Task: estimate the B2GP-PLYP-D3(BJ)//ωB97X-D3(BJ) result for the gas-phase ion-pair formation e⁻ + SnH(OMe) → SnH⁺ + OCH3⁻ + e⁻ (remark: not checked against measurements).
Answer: 0 K thermochemical limit for the reaction 9.09 eV

Q: What does ωB97M-V//ωB97X-D3(BJ) give for the dissociative attachment of a free electron to AlCl2(PH3) (gas phase, products AlCl(PH3)⁻ and Cl) (remark: not checked against measurements)?
A: The 0 K thermochemical limit for the reaction is 3.19 eV.

Task: estimate the B2GP-PLYP-D3(BJ)//ωB97X-D3(BJ) result for the gas-phase ion-pair formation e⁻ + LaI2(OH) → LaI(OH)⁺ + I⁻ + e⁻ (remark: not checked against measurements).
Answer: 0 K thermochemical limit for the reaction 6.51 eV

Q: What does r2SCAN-D4//ωB97X-D3(BJ) give for the process Nb(O)H(g) + e⁻ → NbH(g) + O⁺(g) + 2e⁻ (remark: not checked against measurements)?
A: The 0 K thermochemical limit for the reaction is 21.29 eV.

Q: What does B2GP-PLYP-D3(BJ)//ωB97X-D3(BJ) give for the gas-phase dissociative ionization e⁻ + MeNHNH2 → NH2NHCH2 + H⁺ + 2 e⁻ (parent molecule: methylhydrazine) (remark: this method's mean absolute error is over its lab check's limit)?
A: The 0 K thermochemical limit for the reaction is 17.41 eV.

Task: estimate the PBE0-D3(BJ)//ωB97X-D3(BJ) result for the gas-phase dissociative ionization e⁻ + Hguan → CH3CHNC(N(CH3)2)NHCH(CH3)2⁺ + CH3 + 2 e⁻ (parent molecule: N,N'-diisopropyl-N'',N''-dimethylguanidine).
Answer: 0 K thermochemical limit for the reaction 7.75 eV

Task: estimate the CCSD(T)//ωB97X-D3(BJ) result for the dissociative attachment of a free electron to RuF2(OH) (gas phase, products RuF(OH)⁻ and F) (remark: not checked against measurements).
Answer: 0 K thermochemical limit for the reaction 1.67 eV

Q: What does ωB97M-V//ωB97X-D3(BJ) give for the dissociation of an isolated TeCl(NCO) molecule into Te(NCO) and Cl⁻ upon capture of a free electron (remark: not checked against measurements)?
A: The 0 K thermochemical limit for the reaction is -1.06 eV.

Q: What does B2GP-PLYP-D3(BJ)//ωB97X-D3(BJ) give for SeO(OH)⁺ formation from gas-phase SeO2(OH) (e⁻ + SeO2(OH) → SeO(OH)⁺ + O + 2e⁻) (remark: not checked against measurements)?
A: The 0 K thermochemical limit for the reaction is 11.37 eV.

Task: estimate the r2SCAN-D4//ωB97X-D3(BJ) result for the gas-phase ion-pair dissociation e⁻ + AsHCl2 → AsCl2⁺ + H⁻ + e⁻ (remark: not checked against measurements).
Answer: 0 K thermochemical limit for the reaction 10.64 eV

Q: What does ωB97M-V//ωB97X-D3(BJ) give for the gas-phase dissociative ionization e⁻ + Cu(acac)(PH3) → Cu(acac)⁺ + PH3 + 2 e⁻ (acac: acetylacetonato) (remark: not checked against measurements; the double hybrid and the other functionals disagree)?
A: The 0 K thermochemical limit for the reaction is 9.03 eV.

Task: estimate the PBE0-D3(BJ)//ωB97X-D3(BJ) result for the gas-phase ion-pair formation e⁻ + ZnMe(OCH2CF3) → ZnMe⁺ + OCH2CF3⁻ + e⁻ (remark: not checked against measurements).
Answer: 0 K thermochemical limit for the reaction 8.75 eV

Task: estimate the CCSD(T)//ωB97X-D3(BJ) result for CuH⁺ formation from gas-phase CuHCl (e⁻ + CuHCl → CuH⁺ + Cl + 2e⁻) (remark: not checked against measurements).
Answer: 0 K thermochemical limit for the reaction 11.87 eV

Task: estimate the B2GP-PLYP-D3(BJ)//ωB97X-D3(BJ) result for the dissociative attachment of a free electron to RuO3F (gas phase, products RuO3⁻ and F) (remark: not checked against measurements; spin-contaminated).
Answer: 0 K thermochemical limit for the reaction -0.04 eV

Task: estimate the PBE0-D3(BJ)//ωB97X-D3(BJ) result for the dissociative attachment of a free electron to IrO2Br (gas phase, products IrO2⁻ and Br) (remark: not checked against measurements).
Answer: 0 K thermochemical limit for the reaction -0.40 eV

Task: estimate the ωB97M-V//ωB97X-D3(BJ) result for the gas-phase dissociative ionization e⁻ + ZrCl3(OEt) → ZrCl2(OEt)⁺ + Cl + 2 e⁻ (remark: not checked against measurements).
Answer: 0 K thermochemical limit for the reaction 12.06 eV